[HSE06 on r2SCAN+rVV10 geometries] rutile polymorph of TiO2, coherent (101) epitaxy on RhO2, no misfit relaxation, film symmetry P21/c (remark: not checked against measurements): computed electronic band gap = 3.43 eV
[DFT-r2SCAN] polar orthorhombic (Pca21) Hf0.5Zr0.5O2 with Ti on 12.5% of the cation sites, (111) film at 0% biaxial strain, one quasi-random Hf14Zr14Ti4O64 cell (remark: not checked against measurements): computed electronic band gap (counting any defect levels) = 3.35 eV
[HSE06 on r2SCAN+rVV10 geometries] orthorhombic antipolar ZrO2 (space group No. 61, Pbca) containing yttrium on 6.25% of its cation sites and charge-balancing oxygen vacancies on 1.56% of its O sites, in-plane lattice fixed to the polar phase's (111) plane at +3% biaxial strain, most stable orientation of this phase, one Zr30Y2O63 special quasirandom structure (remark: not checked against measurements): computed electronic band gap (counting any defect levels) = 5.23 eV
[r2SCAN+rVV10] AlN in the flat-layer P6_3/mmc-type hexagonal structure (planarity imposed), 83.3% of cation sites occupied by Ga, cell and ions relaxed to zero stress, single Ga40Al8N48 SQS cell (remark: the same calculation in HSE06 missed its lab check): computed electronic band gap (counting any defect levels) = 2.18 eV
[rev-vdW-DF2] an antiparallel bilayer of PtS2 in AbC AcB stacking, at -4% biaxial strain, sites lettered from the bottom, anions in capitals (remark: not checked against measurements): computed electronic band gap = 1.12 eV
[HSE06 on r2SCAN+rVV10 geometries] (Y, Nb) co-doped monoclinic ZrO2 (P21/c) with 6.25% Y and 6.25% Nb on the cation sites, cell and ions relaxed to zero stress, single Zr28Y2Nb2O64 SQS cell (remark: not checked against measurements): computed electronic band gap (counting any defect levels) = 4.60 eV
[HSE06 on r2SCAN+rVV10 geometries] polar Pca2₁ ZrO2 containing Sm on 6.25% of cation sites together with compensating O-site vacancies on 1.56% of O sites, zero pressure, single Zr30Sm2O63 SQS realization, lowest switching path found with all atoms free to move independently, 32 f.u. (remark: 4f levels left out): computed electronic band gap (at the transition state) = 5.08 eV
[DFT-r2SCAN] P21/c monoclinic Hf0.5Zr0.5O2 with cation-site Gd (3.12%) and anion-site F (1.56%), cell and ions relaxed to zero stress, single Zr16Hf15GdO63F SQS cell (remark: not checked against measurements; 4f levels left out): computed electronic band gap (counting any defect levels) = 4.32 eV
[DD-PBE0 on r2SCAN+rVV10 geometries] Ba-site-substituted BaTiO3 in the perovskite structure (3 Ca per 8 f.u.), one quasi-random cell, stress-free, space group Pmm2 (remark: not checked against measurements): computed electronic band gap = 3.46 eV
[HSE06 on r2SCAN+rVV10 geometries] Lu-doped zinc-blende Ga0.75Sc0.25N (12.5% of cations replaced), cell and ions relaxed to zero stress, single Ga30Sc12Lu6N48 SQS cell (remark: this method missed its lab check): computed electronic band gap (counting any defect levels) = 3.50 eV
[HSE06 on r2SCAN+rVV10 geometries] Hf0.5Zr0.5O2:Ce (Pca2₁, Ce on 25% of cation sites), zero pressure, single Hf12Zr12Ce8O64 SQS realization, lowest switching path found with all atoms free to move independently, 32 f.u. (remark: the saddle is unconfirmed): computed electronic band gap (at the transition state) = 3.84 eV
[HSE06 on r2SCAN+rVV10 geometries] polar Pca2₁ ZrO2 containing Sc on 18.8% of cation sites together with compensating O-site vacancies on 4.69% of O sites, zero pressure, single Zr26Sc6O61 SQS realization, lowest switching path found with all atoms free to move independently, 32 f.u. (remark: a more distorted form of the stress-free polar phase is lower): computed electronic band gap (at the transition state) = 4.96 eV
[DFT-r2SCAN] Ti-substituted Pbca Hf0.5Zr0.5O2 (antipolar orthorhombic), Ti/(all cations) = 6.25%, in-plane lattice fixed to the polar phase's (001) plane at -1% biaxial strain, most stable orientation of this phase, one Hf15Zr15Ti2O64 special quasirandom structure (remark: not checked against measurements): computed electronic band gap (counting any defect levels) = 3.41 eV
[HSE06 on r2SCAN+rVV10 geometries] wurtzite GaN with Zr on 6.25% of the cation sites and compensating vacancies on 2.08% of the cation sites, stress-free, one quasi-random Ga44Zr3N48 cell, lowest unconstrained path found for polarization reversal in 48 formula units: computed electronic band gap (at the transition state) = 2.23 eV
[HSE06 on r2SCAN+rVV10 geometries] monoclinic (P21/c) ZrO2 with Si on 6.25% of the cation sites, clamped to the polar phase's (001) plane at -2% biaxial strain, in its own lowest orientation, one quasi-random Zr30Si2O64 cell (remark: not checked against measurements; the monoclinic phase is strongly distorted): computed electronic band gap (counting any defect levels) = 5.64 eV
[DFT-HSE06] wurtzite AlN with 16.7% Ca and 16.7% Zr on the cation sublattice, cell and ions relaxed to zero stress, single Al32Ca8Zr8N48 SQS cell (remark: this method missed its lab check): computed electronic band gap (counting any defect levels) = 2.75 eV